Calculated properties

Task: estimate the PBEsol ΔSCF on r²SCAN+rVV10 geometries result for a C atom (in C8H26HfN4; bonded to 3 H and N; C-N 1.46 Å) of reacted Hf(NMe2)4 (turned into C8H26HfN4 (with H2 from the slab, on O)) on amorphous Ta2O5 surface at a coverage of 4.7 OH per nm² (adsorbed at a surface density of 0.79 × 10¹⁴ per cm²) (remark: its lab check passed, but had no case like this; one small patch, and a learned potential made the glass; the surface is metastable, as it has a lower form; other products may be lower).
Answer: core-level C 1s binding energy (from the vacuum level of the adsorbate-free surface, calibrated to one measured line) 289.73 eV